| Compound | Case | Method | Remark | Phonon frequency at the scattering resonance [THz] |
|---|---|---|---|---|
| 4H-carborundum | nickel on the carbon site (NiC), polytype 4H, site C(k), defect charge +2, Ni off-site after relaxation, similar to interstitial + adjacent vacancy | r2SCAN + T-matrix | not checked against measurements; the defect's scattering is probably a little low; a weak resonance can come from the cell's size | 3.4 |